Calculated properties

compound; symmetry; case; method; remark; result
TiNi3Al8; C222; -; PET-OMat-S (machine-learned potential); without LO-TO splitting; top optical phonon 444 cm⁻¹
MgZn2O3; C2/m; +1.5% biaxial strain in the (001) plane, other dimensions held; DFT (PBEsol); -; "mean distance to the nearest neighbour 2.139 Å; shortest distance from O to its first shell of neighbours 2.130 Å; longest distance from O to its first shell of neighbours 2.170 Å"